Computed values

ωB97M-V//ωB97X-D3(BJ) gives gaseous TeMePh (name: methyl(phenyl)tellurium) a contribution of tellurium 5p atomic orbitals to the molecular orbital that loses an electron on vertical ionization of 78 %, a contribution of carbon 2p atomic orbitals to the molecular orbital that loses an electron on vertical ionization of 19 % and a root-mean-square radius of the orbital emptied on vertical ionisation of 2.2 Å.